DFT results

Calculations on a (100) film of SrPdZnSn2 (about 9 Å thick (on the ordered crystal's own axes), with Ni for the outermost Pd) with HSE12s+SOC yield a work function of 3.83 eV. With HSE12s, we obtain for the (110) surface of tetragonal RuAl8 (No. 139) (d_slab = 11.9 Å) a work function of 4.66 eV.